First-principles data

Task: estimate the GGA-PBEsol result for Al5Ni3 (#123).
Answer: elastic constant C33 156.7 GPa, elastic constant C44 82.77 GPa and Poisson's ratio (Hill average) 0.331

Task: estimate the DFT-LDA result for a neutral Se-on-W antisite defect (Se_W) in WNbSe4 (#187) ((0001)-oriented, in-plane biaxial strain of -2.4%, supercell size 24 atoms).
Answer: density of states within about 0.4 eV of the Fermi level 0.586 states/eV per atom

Q: What does GGA-PBEsol give for ZnCd2S3 (Cmc21)?
A: The static dielectric constant is 9.5.

Q: What does PET-OMat-S (machine-learned potential) give for the (010) surface of Mg2CdHg2S2Te3 (Cm) (6.5 Å film)?
A: The surface energy is 0.24 J/m².

Q: What does DFT-LDA give for Sn substituting for As (Sn_As) (next to 3 Se and 3 Te) in As3SbSe3Te3 (#1) (1 out of 9) (remark: doubtful: it includes the strain energy of another functional's geometry)?
A: The substitution energy is -0.60 eV.

Task: estimate the PBE+D3(BJ) result for a sheet of GeS2 (#137) (3 monolayers).
Answer: calculated band gap 1.18 eV
Experimentally, bulk GeS2 (phase not stated) has a band gap of 3.4 eV.

Task: estimate the LAK result for a neutral interstitial Li atom (Li_i) in Ga2S2Te (#109) (simulation box of 30 atoms).
Answer: calculated widest gap near the Fermi level 2.373 eV and calculated gap between filled and empty levels 0.000 eV

Q: What does GGA-PBE give for a (001) film of Pd (~10 Å thick)?
A: The density of states within about 0.2 eV of the Fermi level is 2.012 states/eV per atom.

Q: What does GGA-PBE give for the (100) surface plane of PtCoGeSi (#4) (t_film = 9.6 Å)?
A: The surface energy is 0.68 J/m².

Task: estimate the rVV10 result for a sheet of Mn2SbPSe6 (#146) (2 monolayers) (remark: doubtful).
Answer: work function 4.99 eV

Task: estimate the PET-OMat-S (machine-learned potential) result for Zn substituting for Li (Zn_Li) in Hg3Li (#194) (1 out of 6).
Answer: substitution energy 1.14 eV

Q: What does rev-vdW-DF2 give for a neutral Mo vacancy in PtMoSe3Te (P3m1) (24-atom cell)?
A: The mean outward shift of the defect site's first shell of neighbours is -0.046 Å and the largest shift of a host atom is 0.146 Å.